DFT results

Al6Mg5O14 [P-1, no. 2]
functional: r2SCAN
calculated band-gap energy: 4.59 eV

CrO2 [I4/m]
functional: r2SCAN+rVV10
G: 40 GPa
E-modulus: 109 GPa

Al17Cu12 [I-43m, no. 217], wavelength: 1240, thickness: 10
functional: r2SCAN, for the best-conducting or the mean polarisation
energy ħω_pl of the lowest plasma resonance (highest-conductivity or mean polarisation): 16.75 eV

SnCdSrGeO6 [R3, no. 146]
functional: HSE06
E_f: -1.83 eV per atom

TaY3O7 [C2221, no. 20]
functional: r2SCAN, Reuss's bound at 300 K
r2SCAN-calculated K_Reuss at room temperature: 140.5 GPa

Ga4Mn12Ba4K3As16 [P-3m1, no. 164], (0001) face
functional: r2SCAN
vacuum work function: 1.35 eV

WSi2 [Cccm, no. 66]
functional: r2SCAN's bands fitted to HSE06's (with spin-orbit coupling)
HSE06+SOC band gap of the bands used (negative for band overlap): -0.26 eV

Ca2TeIBr [R3m, no. 160]
functional: r2SCAN+rVV10
net magnetic moment μ: 0.00 Bohr magnetons per atom

InO4N [I-4, no. 82]
functional: r2SCAN+rVV10
E_f: -0.90 eV per atom

Zr4Sc6MgLiN12 [Fmm2, no. 42], spin-orbit: if heavy
functional: r2SCAN
300 K resistivity of 8-nm-wide square nanowires from r2SCAN, corrected for spin-orbit interaction where applicable: 57.2 μΩ cm

Ag2SiS3 [Cmc21, no. 36], (100) face
functional: r2SCAN+rVV10
VBM depth below vacuum: 6.04 eV

LaMn2NTe2 [Imm2]
functional: r2SCAN
E_f: -1.11 eV per atom

La3GeSe2 [Immm, no. 71]
functional: r2SCAN
lowest principal value of ρ_e-ph at room temperature from r2SCAN with any correction for spin-orbit interaction: 24.30 μΩ cm

TiBa3O5 [Amm2, no. 38]
functional: r2SCAN
clamped-ion dielectric permittivity ε(∞): 4.46
min. optical phonon freq. (Γ point): 60 cm⁻¹
maximum phonon frequency ω_max at Γ (with NAC): 598 cm⁻¹
mean wavenumber of the polar vibrational modes: 105 cm⁻¹

Mo2Tc [P42/mmc], (103) surface
functional: r2SCAN+rVV10
surface formation energy: 3.58 J/m2

TiYOF5 [I4mm, no. 107]
functional: r2SCAN
ε_∞ (r2SCAN): 2.30

PdKTe [Pnma, no. 62]
functional: PBEsol
B_0: 22 GPa

LaSmTa2O8 [P21]
functional: r2SCAN
remark: 4f levels left out
calculated band-gap energy: 4.10 eV

Ca2Y3Zn2N5 [I4/mmm]
functional: r2SCAN
⟨ε_2^inter⟩ (λ = 800–2500 nm): 5.9
spectrally averaged (700–1350 nm) volume-normalised absorption of a small nanosphere in water: 14.8 μm² per μm³
spectrally averaged (400–700 nm) volume-normalised absorption of a small nanosphere in water: 12.0 μm² per μm³

Al4NiSrSi2 [R-3m, no. 166], spin-orbit: if heavy
functional: r2SCAN
phonon-limited electrical resistivity at room temperature in the lowest-resistivity direction: 22.92 μΩ cm
ratio of the resistivity along the least conductive direction to that along the most conductive: 1.79
phonon contribution to the resistivity at 77 K from Ziman's formula with the r2SCAN functional and any spin-orbit coupling (SOC) correction: 2.99 μΩ cm
d ln ρ_e-ph/dT at room temperature (r2SCAN, SOC-corrected where applicable): 0.391 % per K
Drude momentum relaxation time of electrons at room temperature in r2SCAN, with any spin-orbit coupling correction included: 11.5 fs
ħω_p (r2SCAN, incl. any SOC correction): 3.98 eV

Al2LiF7 [C2/c, no. 15]
functional: a fit to the RPA's screening (on r2SCAN's bands)
inverse range of the dielectric screening: 1.51 Å⁻¹

CuNiLi2H6 [Fm-3m, no. 225], spin-orbit: if heavy
functional: r2SCAN
logarithmic moment ω_log of the Eliashberg spectral function at the r2SCAN level, after any spin-orbit correction: 65.8 meV
clean-limit λ_L (r2SCAN, SOC-corrected where applicable): 43 nm
r2SCAN superconducting coherence length in the clean limit, including any spin-orbit correction: 144 nm
superconducting gap variation across the Fermi surface (r2SCAN, SOC-corrected where applicable): 29 %
product λ⟨ω²⟩ of EPC constant and mean square phonon frequency in r2SCAN, with any SOC correction: 5595 meV²

Zr2Sc3 [Cmcm, no. 63]
functional: r2SCAN+rVV10
remark: the magnetic order is undecided
largest atomic magnetic moment: 0.08 Bohr magnetons
saturation magnetisation μ_0M_s: 0.05 T
abs(P(E_F)): 11 %
energy advantage of parallel spin alignment over the best alternative arrangement: 1 meV per magnetic atom

Au3CuTi [Cm, no. 8]
functional: r2SCAN
mass density: 14.68 g/cc
ΔE vs. competing phases: 44 meV atom⁻¹
cohesive energy: 4.04 eV per atom
DOS at the Fermi level: 0.41 per eV per atom

Ti4Li3O8 [Pmm2, no. 25]
functional: r2SCAN
mass density: 4.10 g/cc
ΔE vs. competing phases: 18 meV atom⁻¹
cohesive energy: 6.04 eV per atom
DOS at the Fermi level: 0.20 per eV per atom

Al2CN [P-4m2, no. 115]
functional: r2SCAN
G: 90 GPa
E-modulus: 230 GPa

Mo2MgN3 [P63/mmc, no. 194]
functional: PBEsol
B_0: 291 GPa

GaZr2C [P63/mmc, no. 194]
functional: r2SCAN, from the Fermi surface
directionally averaged Drude plasma energy: 3.93 eV

BeZnTe2 [Pna21, no. 33]
functional: HSE06
net magnetic moment μ: 0.00 Bohr magnetons per atom

CuBeO2 [P42/mmc], temperature: 300, grain: 20
functional: Boltzmann equation in r2SCAN+U
mean relative phonon linewidth at room temperature (BTE, r2SCAN+U): 0.46 %
off-diagonal share of the phonon thermal conductivity at room temperature in an r2SCAN+U BTE calculation: 0.45 %

BiBO3 [Cc]
functional: r2SCAN
ΔE vs. competing phases: 4 meV atom⁻¹

Mn3Rb2Te4 [Ibam, no. 72], temperature: 300
functional: Boltzmann equation in PET-OMat, on a structure that the potential relaxed and DFT didn't
average phonon linewidth-to-frequency ratio at room temperature from the Boltzmann transport equation with a machine-learned interatomic potential: 4.20 %
coherence fraction κ_C/κ_L at room temperature (MLIP, BTE): 21.00 %
fractional four-phonon scattering rate Γ_4/Γ_tot of heat-carrying phonons at room temperature from the Boltzmann transport equation (BTE) using an ML interatomic potential: 24.0 %
Λ_50 at room temperature (phonon BTE, MLIP): 7.1 nm